r2SCAN meta-GGA predicts that BaCu2Ga2Al [No. 63] has a CIELAB lightness L* of 81, a CIELAB a* of 0.00, a yellowness (b*) of 0.00 and a CIE 1976 a,b chroma of 0.00.
r2SCAN meta-GGA predicts that BaCaAu2Zn2 [P-3m1] has a CIELAB lightness L* of 81, a CIELAB a* of 1, a yellowness (b*) of -4 and a CIE 1976 a,b chroma of 4.
r2SCAN+rVV10 gives BaSrMg2Bi4 [No. 107] a CIELAB lightness L* of 62, a CIELAB a* of -3, a yellowness (b*) of -14 and a CIE 1976 a,b chroma of 14.
r2SCAN meta-GGA gives Rh10As4P [R-3m] a CIELAB lightness L* of 76, a CIELAB a* of -7, a yellowness (b*) of 7 and a CIE 1976 a,b chroma of 10.
r2SCAN+U gives tetragonal SrCrO3 [No. 123] a CIELAB lightness L* of 50, a CIELAB a* of -7, a yellowness (b*) of -2 and a CIE 1976 a,b chroma of 7.
r2SCAN meta-GGA predicts that Rh2Zn2Si [P4/mbm] has a CIELAB lightness L* of 74, a CIELAB a* of 3, a yellowness (b*) of 5 and a CIE 1976 a,b chroma of 6.
r2SCAN+rVV10 gives HfTa2Se6 [No. 12] a CIELAB lightness L* of 69, a CIELAB a* of -1, a yellowness (b*) of 22 and a CIE 1976 a,b chroma of 22.
r2SCAN meta-GGA gives Fe2Pd [No. 227] a CIELAB lightness L* of 78, a CIELAB a* of -1, a yellowness (b*) of -4 and a CIE 1976 a,b chroma of 4.